Computed values

formula; space group; case; functional; remark; result
In-Ga-Zn oxide (amorphous, 3:2:1 metal atomic ratio); -; "Ga atom (with a share of the trapped electrons; neighbours O at 1.88, 1.91 and 1.94 Å; nearest metal Ga at 2.38 Å; 1.73 Å from the defect) at an O vacancy holding one H (charge -1; as H on metal; the missing O was bonded to 2 In and 2 Ga; nearest metals Ga at 1.6 Å, Ga at 1.7 Å, In at 2.5 Å, In at 2.9 Å and In at 3.5 Å)"; HSE06 on r2SCAN geometries; "such values missed their lab check; a learned potential made the glass; metals trap two of the electrons, and in HSE06 such forms are almost never as stable as charge +1; includes a lasting rearrangement of the glass; the sign means little, as η is near 1"; "gallium-71 quadrupolar coupling C_Q 24.2 MHz; quadrupole asymmetry parameter η 0.98"
Al₂O₃/GaN(0001) with Ga_Al near the interface; -; 4.8 Å into the amorphous Al2O3 from interface 1, the Ga face, (0001), of GaN against Al2O3, at a site bonded to 4 O; DFT (r2SCAN); "one site in one model; one charge is only metastable; the glass itself may hold the carrier; the same calculation in HSE06 missed its lab check"; "Fermi level position above the GaN VBM where the stable charge state changes between 0 and -1 3.24 eV; Fermi level position above the GaN VBM where the stable charge state changes between 0 and -2 2.87 eV"
non-crystalline In-Zn oxide of metal composition In:Zn = 1:3; -; "O atom (bonded to 1 In and 3 Zn; 3.33 Å from the defect) at two interstitial H from a split H2 (charge 0; as one H on metal and a hydroxyl; the metals nearest to either H are Zn at 1.6 Å, Zn at 1.7 Å, Zn at 2.5 Å, Zn at 2.5 Å and In at 2.7 Å)"; DFT (r2SCAN); "such values missed their lab check; a learned potential made the glass; includes a lasting rearrangement of the glass"; "¹⁷O quadrupole coupling C_Q (eQV_zz/h) 2.97 MHz; quadrupole asymmetry parameter η 0.19"
precursor complex in the gas-phase ligand metathesis of TaHF₄ with AlH₃ giving TaH₂F₃ and AlH₂F; -; singlet; ωB97X-D3(BJ); -; "Ta–F distance (bond broken in the reaction) 1.87 Å; Mayer bond order (MBO) of the Ta–F bond cleaved during the reaction 1.07; Al–H distance (bond broken in the reaction) 1.72 Å; Mayer bond order (MBO) of the Al–H bond cleaved during the reaction 0.43; separation of the tantalum and hydrogen atoms between which the reaction forms a bond 1.93 Å; Mayer bond order of the Ta–H bond formed in the reaction 0.49"
reaction Al(CH3CH(CH2)CH3)2(Me-amd)* → Al(CH3CH(CH2)CH3)(Me-amd)* + CH3CH(CH2)CH3* on Al-terminated Ni2Al3(10-11); -; Me-amd: N,N'-dimethylacetamidinate; harmonic transition-state theory on r2SCAN+rVV10//rev-vdW-DF2; "the same calculation in rev-vdW-DF2 missed its lab check on barriers; the barrier may be too low, as DFT didn't follow the whole path"; "log10(k1/s⁻¹), forward step, T = 200 °C 8.3; log10(k1/s⁻¹), forward step, T = 300 °C 9.0; log10(k1/s⁻¹), forward step, T = 400 °C 9.6; log10(k_rev/s⁻¹) at 300 °C, per site at unit coverages -1.0; log10 of the fraction of gas-phase collisions with the surface that lead to reaction at 300 °C 0.0"
(110)-oriented rutile SnO₂ with a bare surface; -; ligand transfer O* + SiF4 → O-SiF3* + F*, which hands F to a top Sn atom (originally bonded to 5 O), 1.29 nm² cell; r2SCAN+rVV10; sensitive to the slab's thickness; "zero-point correction to the activation barrier from the adsorbed state 0.00 eV; ΔZPE‡ (separated reactants → TS) 0.03 eV; zero-point energy change upon adsorption prior to reaction 0.03 eV; zero-point vibrational energy correction to the reaction energy, separated reactants to product 0.03 eV"
gaseous NiMe2(cod); -; name: (1,5-cyclooctadiene)dimethylnickel; ωB97M-V without VV10//ωB97X-D3(BJ); not checked against measurements; electronic contribution to the mean static polarizability 22.0 Å³
TS1 for aqueous HO₂⁻ oxidation of the Si-Si bond in the silicon cluster Si(SiH₃)(OH)₂-SiH₃; -; "4 further explicit waters, etchant at 1 mol/L, multistep oxidation; at this point: Si-O forms"; ωB97M-V/SMD//B3LYP-D4; -; "Wiberg bond index (WBI) for the Si-Si bond to the departing group 0.91; partial charge on the central Si from IAO population analysis 1.10 e; leaving Si atom charge (IAO) 0.31 e; Wiberg index for the partially formed Si-O bond 0.22"
In-Ga-Zn oxide (amorphous, 3:1:1 metal atomic ratio); -; "In atom (neighbours O at 2.09, 2.26, 2.27, 2.29, 2.31 and 2.34 Å; nearest metal Ga at 3.08 Å; 3.84 Å from the defect) at an O vacancy (charge +2; the missing O was bonded to 2 In and 1 Ga; nearest metals Ga at 1.8 Å, In at 2.0 Å, In at 2.5 Å, In at 3.4 Å and Zn at 3.5 Å)"; r2SCAN ΔSCF; "not checked against measurements; a learned potential made the glass; includes a lasting rearrangement of the glass; without the cell's charged background, about 0.2 eV higher per unit of positive charge"; In 3d chemical shift in binding energy, referenced to the average of all In sites in the defect-free film 0.87 eV
otherwise bare Ge(111) (2×2) adatom surface; -; reaction CH3* + H* → CH4(g) (recombinative desorption) at an adatom and the nearest rest atom (Ge-CH3 and Sn-H), 1.66 nm² cell; r2SCAN+rVV10; -; "ZPE correction to the barrier -0.07 eV; difference in zero-point energy between the separated products and the reactant state (products minus reactant) 0.04 eV"
amorphous In-Ga-Zn oxide (In:Ga:Zn = 2:3:1); -; "In atom (bonded to 6 O; 2.56 Å from the defect) at an O vacancy holding two H (charge +2; as one H on metal and a hydroxyl; the missing O was bonded to 2 In and 1 Ga; nearest metals Ga at 1.8 Å, In at 2.1 Å, In at 2.5 Å, Ga at 2.9 Å and Zn at 3.1 Å)"; LAK on r2SCAN geometries; "such values missed their lab check, which had only other elements; a learned potential made the glass"; nuclear quadrupole interaction constant C_Q(¹¹⁵In) -240 MHz
clean Ni(111) single-crystal surface; -; ordered monolayer of the phosphonic acid C6H7O3P (R-PO(OH)2 → RPO3H* + ½ H2, R = phenyl), 3.21 molecules per nm², 1 per cell; optB88-vdW on rev-vdW-DF2 geometries; "not checked against measurements; noisy by about 0.05 eV"; work function of the bare surface 5.39 eV
CH2OH adsorbed on Rh(211) precovered with 1.7 (MeCp) per nm²; -; 1.78 nm² cell; r2SCAN+rVV10//rev-vdW-DF2; "the same calculation in rev-vdW-DF2 missed its lab check on clean surfaces; the layer has a lower arrangement that the search missed; the slab's lower magnetic state isn't used"; E_f [CH₄(g)/H₂O(g)/H₂(g) reference] 0.60 eV
unmodified TiC (100) surface; -; ordered monolayer of the carboxylic acid C9H18O2 (R-COOH → RCOO* + ½ H2, R = octyl), 3.57 molecules per nm², 1 per cell; r2SCAN+rVV10 on rev-vdW-DF2 geometries; "this kind of calculation missed its lab check; such changes were mostly too negative"; work function shift relative to the uncoated surface -0.39 eV
the reaction SiH3CH3* → SiH2CH3* + H* on Si-terminated Mo3Si(110) precovered with 17.7 F per nm²; -; 1.35 nm² cell; rev-vdW-DF2; "this method missed its lab check on clean surfaces' barriers; the surface itself rearranges; the layer rearranges into a higher form than its reference, and a lower one may exist; it binds differently on the clean surface"; ETS(covered) − ETS(clean), both relative to the gas phase 3.61 eV
β-Ga2O3; C2/m; C on O's site next to interstitial Li, charge 0, spin 1/2, on the O site with 4 Ga at a mean 2.01 Å, about C1 symmetry, nucleus: O with 4 Ga at 1.87 to 2.12 Å, 3.09 Å from the atom with the most spin; PBEsol on HSE06 geometries; this charge is never the stable one; "¹⁷O isotropic hyperfine coupling constant -16.0 MHz; electron–nuclear dipolar coupling constant T for ¹⁷O (A∥ = A_iso + 2T) -7.24 MHz; ¹⁷O CQ -2.31 MHz; site spin magnetisation (Voronoi-cell integration) 0.046 electrons"
zincblende ZnS; F4̄3m, #216; Sc on the Zn site, with the pure elements as reservoirs; r2SCAN with HSE06 band edges; not checked against measurements; "defect formation energy at mid-gap -1.83 eV; most stable charge state with the Fermi level at midgap 1 e"
non-crystalline In-Zn oxide of metal composition In:Zn = 5:1; -; "O atom (bonded to 4 In; 2.87 Å from the defect) at an O vacancy (charge 0; the missing O was bonded to 3 In; nearest metals In at 1.5 Å, In at 1.9 Å, In at 2.7 Å, In at 2.8 Å and Zn at 2.9 Å)"; HSE06 on r2SCAN geometries; "such values missed their lab check; a learned potential made the glass"; ¹⁷O quadrupole coupling C_Q (eQV_zz/h) 2.42 MHz
theta-Al₂O₃; -; vacancy-Mg pair (V_Al–Mg_Al), charge -1, spin 3/2, on the Al site with 4 O at a mean 1.77 Å and the Al site with 6 O at a mean 1.93 Å, about Cs symmetry, nucleus: O with 2 Al at 1.90 Å, with the most spin; hybrid DFT (HSE06); the ground state is unsure; "¹⁷O isotropic hyperfine coupling constant -15.8 MHz; electron–nuclear dipolar coupling constant T for ¹⁷O (A∥ = A_iso + 2T) -44.5 MHz; ¹⁷O CQ -15.5 MHz; η 0.23; site spin magnetisation (Voronoi-cell integration) 0.907 electrons; site-projected net spin of s character (PAW sphere) 0.013 electrons"
gas-phase oxidative-addition pathway from Ir(CH₂CHCH₂)(CO)₃ + H₂ to IrH₂(CH₂CHCH₂)(CO)₃; -; -; ωB97X-D3(BJ); -; "entropy of reaction at 298 K and 1 bar -101.9 J/(mol K); reaction zero-point energy change ΔE_ZPE 18.0 kJ mol⁻¹"
oxygen vacancy in amorphous In–Hf–O (In:Hf = 5:1); -; mean over 4 sites with 4 In around the O site; hybrid DFT (HSE06); "a learned potential made the glass; not checked against measurements"; minimum activation energy for a single vacancy jump, charge state +2 0.38 eV
zinc-blende GaAs; F-43m; Au on Ga's site, charge +1, spin 3/2, about C3v symmetry, nucleus: Au with 4 As at 2.51 to 2.53 Å, part of the defect and with the most spin; r2SCAN on HSE06 geometries; "transition-metal guests' couplings missed their lab check; the ground state is unsure; the orbital term is left out, and may be large"; "isotropic hyperfine parameter a for ¹⁹⁷Au -41.0 MHz; ¹⁹⁷Au anisotropic hyperfine coupling b (A∥ = a + 2b) 1.18 MHz"
ZnTe; -; Pt interstitial defect; DD-RSH-CAM; -; "nearest-neighbor Pt-Te distance (charge state +2) 2.76 Å; nearest-neighbor Pt-Zn distance (charge state +1) 2.60 Å; nearest-neighbor Pt-Zn distance (charge state 0) 2.52 Å; nearest-neighbor Pt-Zn distance (charge state -2) 2.44 Å"
bare amorphous HfO2; -; "C atom (in C5H7O2; bonded to H and 2 C) of reacted acetylacetone (enol) (split into C5H7O2 (on Hf) and H (on O)), coverage 0.84 per nm²"; HSE06 ΔSCF on r2SCAN+rVV10 geometries; "its lab check passed, but had no case like this; one small patch, and a learned potential made the glass; other products may be lower"; EB(C 1s) (adsorbate-free surface E_vac = 0, calibrated to one experimental line) 290.36 eV